Task: estimate the PET-MAD-S 1.6 (machine-learned potential) result for TaNbSi2 (R-3m).
Answer: atomic volume 16.7 Å³ per atom

Task: estimate the r²SCANh result for Ba2HfSe4 (P21/m).
Answer: calculated bandgap energy 3.10 eV

Q: What does optPBE-vdW give for Nb2VSe4Te2 (P3m1)?
A: The net magnetization is 0.12 Bohr magnetons per atom.

Q: What does DFT (PBEsol) give for Ca3GeO5 (P-43m) (-0.5% biaxial strain in the (001) plane)?
A: The conduction-band effective mass is 0.42 m_0.

Task: estimate the MACE-MPA-0 (machine-learned potential) result for Cu6SiGe (Pmm2) (-2% uniaxial strain along [100]).
Answer: E_strained − E_unstrained 1.899 meV per atom and σ (uniaxial, tension positive) -2.482 GPa

Task: estimate the PET-OMat-S (machine-learned potential) result for GaBAs2 (R3m).
Answer: K_0 84 GPa

Task: estimate the PET-OMat-S (machine-learned potential) result for CoRh3Cu4Al8 (Imm2).
Answer: atomic volume 13.3 Å³ per atom

Q: What does DFT (r2SCAN) give for Ir3Fe3Cu2 (Cmmm) (-3.6% biaxial strain in the (001) plane)?
A: The electronic density of states near the Fermi level (within about 0.2 eV) is 0.657 states/eV per atom, the spin polarization P close to the Fermi level is -15.39 % and the maximum local spin moment is 2.992 μB.

Task: estimate the DFT (PBEsol) result for wurtzite-derived Mg2PN3 (uniaxial strain ε = -0.75% along [001]).
Answer: median optical excitation energy 8.826 eV, E_strained − E_unstrained 0.303 meV per atom and σ (uniaxial, tension positive) -1.085 GPa

Q: What does revTPSS give for IrCo2PtSi4 (Pmmm)?
A: The net magnetization is 0.17 Bohr magnetons per atom.

Task: estimate the DFT (r2SCAN) result for ordered W0.75Mo0.25Mn2 (P3m1).
Answer: atomic volume 12.1 Å³ per atom

Q: What does DFT (r2SCAN) give for rhombohedral AgBiSe2 (at p = 6 GPa)?
A: The median optical excitation energy is 2.618 eV.

Task: estimate the DFT-LDA result for MnSnGe (I4mm) (spins 90° spiral) (remark: doubtful).
Answer: energy difference ΔE with respect to the FM-initialised solution 44.39 meV per Mn atom

Task: estimate the DFT-LDA result for C18H16Cl2N4O2S2 (P-1) (remark: doubtful).
Answer: conduction-band effective mass 3.02 m_0

Task: estimate the rVV10 result for SbO2IF8 (P21/c) (at p = 8 GPa) (remark: without LO-TO splitting).
Answer: highest-frequency Γ mode without LO–TO splitting 774 cm⁻¹

Q: What does rev-vdW-DF2 give for Ac2SiBr2 (P-3m1)?
A: The lattice parameter a is 4.598 Å, the cell parameter along the c axis is 9.807 Å, the mass density is 5.937 g/cm3 and the ⟨d_NN⟩ is 3.181 Å.

Q: What does DFT (r2SCAN) give for BaBiCuSe3 (Cmcm) (at the lattice parameters of BaBiCuTe3)?
A: The hole effective mass (harmonic mean over directions) is 2.313 m_0.

Task: estimate the DFT (r2SCAN) result for Ba2IrPtS6 (Fm-3m).
Answer: mass density 6.376 g/cm3, ⟨d_NN⟩ 2.596 Å, lattice parameter a 9.619 Å and avg. NN distance at the S site (2 neighbors) 2.405 Å

Q: What does DFT (PBEsol) give for Y4Co2Sn5 (C2/m) (+1% biaxial strain parallel to (010))?
A: The atomic volume is 22.7 Å³ per atom.

Q: What does MACE-MPA-0 (machine-learned potential) give for In3TiSn2O6 (C2/c)?
A: The maximum phonon frequency at Γ (simulation cell) is 538.7 cm⁻¹ and the configurational energy relative to the ordered C2/m structure containing 67% unlike pairs is -22.77 meV per atom.

Task: estimate the DFT (PBEsol) result for Au5Zn4Ge (P4/mmm).
Answer: electronic density of states near the Fermi level (within about 0.2 eV) 0.224 states/eV per atom

Task: estimate the SCAN+rVV10 result for HfTaGe (I4/mmm).
Answer: electronic density of states near the Fermi level (within about 0.2 eV) 0.421 states/eV per atom

Task: estimate the DFT (r2SCAN) result for Fe4IrCd5 (P4/mmm).
Answer: electronic density of states near the Fermi level (within about 0.2 eV) 0.620 states/eV per atom, spin polarization P close to the Fermi level -49.91 % and maximum local spin moment 2.912 μB

Q: What does DFT (r2SCAN) give for LaYAg3Zn (Cm) (+1% biaxial strain parallel to (100))?
A: The electronic density of states near the Fermi level (within about 0.2 eV) is 0.684 states/eV per atom, the E_strained − E_unstrained is 1.176 meV per atom and the mean in-plane stress (negative in compression) is 0.782 GPa.